According to r²SCAN, tetragonal Cu<sub>6</sub>TaNbS<sub>8</sub> (space group P-4m2, No. 115) has a volumetric mass density of 4.58 g/cc, a ΔE vs. competing phases of 0 meV atom⁻¹ and an atomization energy per atom of 4.56 eV per atom.

According to r²SCAN, orthorhombic SrY<sub>2</sub>S<sub>4</sub> (space group Pnma, No. 62) has a volumetric mass density of 3.79 g/cc, a ΔE vs. competing phases of -37 meV atom⁻¹ and an atomization energy per atom of 5.58 eV per atom. In the lab, it shows a density of 3.82 g/cm³ (orthorhombic, X-ray density).

According to r2SCAN+rVV10, Mg2Hg3S5 (space group I-4m2) has a volumetric mass density of 5.56 g/cc, a ΔE vs. competing phases of 54 meV atom⁻¹ and an atomization energy per atom of 2.88 eV per atom.

According to r²SCAN, rhombohedral Hf<sub>2</sub>Be<sub>17</sub> (space group R-3m, No. 166) has a volumetric mass density of 4.83 g/cc, a ΔE vs. competing phases of -35 meV atom⁻¹, an atomization energy per atom of 4.31 eV per atom and a density of states at the Fermi level of 0.16 per eV per atom. Experiment gives it a density of 4.78 g/cm³ (rhombohedral, X-ray density).

According to r²SCAN, hexagonal DyMg<sub>2</sub>Cu<sub>9</sub> (space group P6<sub>3</sub>/mmc, No. 194) has a volumetric mass density of 7.64 g/cc, a ΔE vs. competing phases of -11 meV atom⁻¹ and a density of states at the Fermi level of 0.37 per eV per atom.

At the r²SCAN level, eta-carbide-type Ti<sub>3</sub>Cu<sub>3</sub>O shows a volumetric mass density of 6.68 g/cc, a ΔE vs. competing phases of 5 meV atom⁻¹, an atomization energy per atom of 5.00 eV per atom and a density of states at the Fermi level of 0.61 per eV per atom.

According to r²SCAN, tetragonal NdCo2B2 (space group I4/mmm) has a volumetric mass density of 7.46 g/cc, a ΔE vs. competing phases of -58 meV atom⁻¹ and a density of states at the Fermi level of 0.36 per eV per atom.

At the r²SCAN level, monoclinic Tb<sub>3</sub>Cu<sub>2</sub>Ge<sub>4</sub> (space group C2/m, No. 12) shows a volumetric mass density of 8.38 g/cc, a ΔE vs. competing phases of -16 meV atom⁻¹ and a density of states at the Fermi level of 0.37 per eV per atom.

According to r²SCAN, Hf3ZrO8 (space group P-1) has a volumetric mass density of 9.03 g/cc, a ΔE vs. competing phases of 1 meV atom⁻¹ and an atomization energy per atom of 7.77 eV per atom.

At the r2SCAN+rVV10 level, rhombohedral NaCrSe<sub>2</sub> (space group R-3m, No. 166) shows a volumetric mass density of 4.74 g/cc, a ΔE vs. competing phases of -100 meV atom⁻¹ and an atomization energy per atom of 3.67 eV per atom.

According to r²SCAN, monoclinic La<sub>2</sub>CuAl (space group P2<sub>1</sub>/m, No. 11) has a volumetric mass density of 5.68 g/cc, a ΔE vs. competing phases of 27 meV atom⁻¹, an atomization energy per atom of 4.12 eV per atom and a density of states at the Fermi level of 0.52 per eV per atom.

According to r²SCAN, monoclinic Ba<sub>3</sub>SrMg<sub>2</sub>Si<sub>4</sub>O<sub>14</sub> (space group Cm, No. 8) has a volumetric mass density of 4.12 g/cc, a ΔE vs. competing phases of 1 meV atom⁻¹ and an atomization energy per atom of 6.12 eV per atom.

According to r²SCAN, monoclinic CuHgInTe<sub>3</sub> (space group Cm, No. 8) has a volumetric mass density of 6.59 g/cc, a ΔE vs. competing phases of 4 meV atom⁻¹ and an atomization energy per atom of 2.57 eV per atom.

According to r²SCAN, SrIr2B2 (space group Fddd) has a volumetric mass density of 10.72 g/cc, a ΔE vs. competing phases of -97 meV atom⁻¹, an atomization energy per atom of 6.41 eV per atom and a density of states at the Fermi level of 0.17 per eV per atom.

According to r²SCAN, Tb5As4Te (space group Immm) has a volumetric mass density of 7.89 g/cc, a ΔE vs. competing phases of 16 meV atom⁻¹ and a density of states at the Fermi level of 0.18 per eV per atom.

At the r²SCAN level, orthorhombic Zr<sub>4</sub>GeN<sub>2</sub> (space group Cmcm, No. 63) shows a volumetric mass density of 7.09 g/cc, a ΔE vs. competing phases of 71 meV atom⁻¹, an atomization energy per atom of 6.59 eV per atom and a density of states at the Fermi level of 0.40 per eV per atom.

At the r²SCAN level, Ag2CuSbTe4 (space group I-4) shows a volumetric mass density of 6.04 g/cc, a ΔE vs. competing phases of 31 meV atom⁻¹ and an atomization energy per atom of 2.73 eV per atom.

According to r²SCAN, beta-Li<sub>3</sub>AsO<sub>4</sub> has a volumetric mass density of 3.18 g/cc, a ΔE vs. competing phases of -144 meV atom⁻¹ and an atomization energy per atom of 4.43 eV per atom. In the lab, it shows a density of 3.07 g/cm³ (orthorhombic, 288 K).

At the r²SCAN level, rhombohedral Hf<sub>4</sub>CN<sub>3</sub> (space group R-3m, No. 166) shows a volumetric mass density of 13.50 g/cc, a ΔE vs. competing phases of 22 meV atom⁻¹, an atomization energy per atom of 7.71 eV per atom and a density of states at the Fermi level of 0.26 per eV per atom.

At the r²SCAN level, tetragonal Sn<sub>24</sub>O<sub>44</sub>(CO<sub>4</sub>) (space group P-4, No. 81) (nonmagnetic calculation) shows a volumetric mass density of 6.64 g/cc, an atomization energy per atom of 4.77 eV per atom and a density of states at the Fermi level of 0.056 per eV per atom.

According to r2SCAN+U+rVV10, monoclinic USb<sub>2</sub>O<sub>6</sub> (space group C2/m, No. 12) has a volumetric mass density of 7.26 g/cc and a ΔE vs. competing phases of 7 meV atom⁻¹.

According to r²SCAN, cubic BaSrInNbO<sub>6</sub> (space group F-43m, No. 216) has a volumetric mass density of 6.27 g/cc, a ΔE vs. competing phases of 23 meV atom⁻¹ and an atomization energy per atom of 5.85 eV per atom.

At the r2SCAN+rVV10 level, orthorhombic Ca<sub>2</sub>LaIr (space group Cmcm, No. 63) shows a volumetric mass density of 5.50 g/cc, a ΔE vs. competing phases of 7 meV atom⁻¹, an atomization energy per atom of 4.46 eV per atom and a density of states at the Fermi level of 0.46 per eV per atom.

According to r²SCAN, ottemannite (Sn<sub>2</sub>S<sub>3</sub>) has a volumetric mass density of 4.45 g/cc, a ΔE vs. competing phases of -1 meV atom⁻¹ and an atomization energy per atom of 3.57 eV per atom. In experiments on it, the density is 4.87 g/cm³ (ottemannite, synthetic).

At the r²SCAN level, Nb<sub>7</sub>Co<sub>6</sub> μ phase shows a volumetric mass density of 8.92 g/cc, a ΔE vs. competing phases of 41 meV atom⁻¹, an atomization energy per atom of 5.72 eV per atom and a density of states at the Fermi level of 0.94 per eV per atom.

At the r2SCAN+rVV10 level, tetragonal Cu<sub>2</sub>InGaS<sub>4</sub> (space group I-42m, No. 121) shows a volumetric mass density of 4.66 g/cc, a ΔE vs. competing phases of 3 meV atom⁻¹ and an atomization energy per atom of 3.95 eV per atom.

At the r²SCAN level, tetragonal ordered Mg<sub>0.5</sub>Hg<sub>0.5</sub>S (space group P-4m2, No. 115) shows a volumetric mass density of 4.95 g/cc, a ΔE vs. competing phases of 37 meV atom⁻¹ and an atomization energy per atom of 2.94 eV per atom.

According to r2SCAN+rVV10, orthorhombic MgSiN<sub>2</sub> has a volumetric mass density of 3.16 g/cc, a ΔE vs. competing phases of -215 meV atom⁻¹ and an atomization energy per atom of 5.48 eV per atom. Measurements on it find a density of 3140 kg/m³ (ceramic, 300 K).

At the r²SCAN level, monoclinic ZrNi<sub>3</sub>P<sub>2</sub> (space group C2/m, No. 12) shows a volumetric mass density of 7.27 g/cc, a ΔE vs. competing phases of 47 meV atom⁻¹, an atomization energy per atom of 5.32 eV per atom and a density of states at the Fermi level of 0.48 per eV per atom.

At the r²SCAN level, triclinic K<sub>2</sub>Y<sub>2</sub>B<sub>2</sub>P<sub>4</sub>O<sub>16</sub>(OH)<sub>2</sub> (space group P-1, No. 2) shows a volumetric mass density of 2.99 g/cc, a ΔE vs. competing phases of 7 meV atom⁻¹ and an atomization energy per atom of 5.74 eV per atom.

At the r²SCAN level, TbAgPb (space group P63mc) shows a volumetric mass density of 10.58 g/cc, a ΔE vs. competing phases of -68 meV atom⁻¹ and a density of states at the Fermi level of 0.13 per eV per atom.

At the r²SCAN level, hexagonal MgNi<sub>3</sub>Si<sub>2</sub> (space group P6<sub>3</sub>/mmc, No. 194) shows a volumetric mass density of 5.80 g/cc, a ΔE vs. competing phases of 24 meV atom⁻¹, an atomization energy per atom of 4.64 eV per atom and a density of states at the Fermi level of 0.40 per eV per atom.